DFT results

According to r2SCAN-D4//PBE0-D3(BJ), the gas-phase reaction [WH5]2 → 2 WH5 (remark: not checked against measurements) has a ΔH_diss(298 K) of 376.7 kJ/mol.
At the PBE0-D3(BJ) level, the gas-phase reaction [Lu(NEt2)3]2 → 2 Lu(NEt2)3 (remark: not checked against measurements) shows a ΔH_diss(298 K) of 240.7 kJ/mol and an entropy of reaction at 298 K and 1 bar of 245 J/(mol K).
At the PBE0-D3(BJ) level, the gas-phase reaction [Sn(NMe2)2]2 → 2 Sn(NMe2)2 (remark: not checked against measurements) shows a ΔH_diss(298 K) of 124.7 kJ/mol and an entropy of reaction at 298 K and 1 bar of 207 J/(mol K).
According to r2SCAN-D4//PBE0-D3(BJ), the gas-phase reaction [Mg(NHtBu)2]2 → 2 Mg(NHtBu)2 (remark: not checked against measurements) has a ΔH_diss(298 K) of 258.3 kJ/mol.
At the optB88-vdW//PBE0-D3(BJ) level, the gas-phase reaction Mo2O2F8 → 2 MoOF4 (remark: not checked against measurements) shows a dissociation enthalpy ΔH_diss at 298 K of 45.3 kJ/mol.
According to ωB97M(2)//PBE0-D3(BJ), the gas-phase reaction [ZnMe(SH)]2 → 2 ZnMe(SH) (remark: not checked against measurements) has a ΔH_diss(298 K) of 75.2 kJ/mol.
According to PBE0-D3(BJ), the gas-phase reaction [WMe5]2 → 2 WMe5 (remark: not checked against measurements) has a ΔH_diss(298 K) of 12.9 kJ/mol and an entropy of reaction at 298 K and 1 bar of 284 J/(mol K).
According to r2SCAN-D4//PBE0-D3(BJ), the gas-phase reaction [Zn(OtBu)2]2 → 2 Zn(OtBu)2 (remark: not checked against measurements) has a ΔH_diss(298 K) of 169.6 kJ/mol.